Calculated properties

When NiMn2O4 in P1 is calculated with r2SCAN+U shifted to the HSE06 gap, the long-wavelength limit of the optical refractive index n$_∞$ is 2.45, the optical permittivity ε$_{opt}$ is 5.98, the refractive index n (λ = 589 nm) is 2.70, the long-wavelength refractive-index anisotropy is 0.065, the refractive-index anisotropy at 589 nm is 0.124 and the energy at which direct absorption first reaches 1 per micrometre is 1.78 eV. When Rb(O$_2$)$_3$ in #15 is calculated with r2SCAN shifted to the HSE06 gap, the long-wavelength limit of the optical refractive index n$_∞$ is 3.57, the optical permittivity ε$_{opt}$ is 12.7, the long-wavelength refractive-index anisotropy is 3.101, the refractive-index anisotropy at 589 nm is 1.304, the energy at which direct absorption first reaches 1 per micrometre is 0.49 eV and the calculated absorption onset relative to the band gap is 0.00 eV. We ran r2SCAN+U shifted to the HSE06 gap on Li$_4$Nb$_3$V$_3$Sb$_2$O$_{16}$ in #8 and found that its long-wavelength limit of the optical refractive index n$_∞$ is 2.30, its optical permittivity ε$_{opt}$ is 5.27, its refractive index n (λ = 589 nm) is 2.42, its long-wavelength refractive-index anisotropy is 0.238, its refractive-index anisotropy at 589 nm is 0.618 and its energy at which direct absorption first reaches 1 per micrometre is 1.80 eV. When Li$_2$CdUS$_4$ in #10 is calculated with r2SCAN shifted to the HSE06 gap, the long-wavelength limit of the optical refractive index n$_∞$ is 2.37, the optical permittivity ε$_{opt}$ is 5.62, the refractive index n (λ = 589 nm) is 2.52, the long-wavelength refractive-index anisotropy is 0.214, the refractive-index anisotropy at 589 nm is 0.350 and the energy at which direct absorption first reaches 1 per micrometre is 2.65 eV.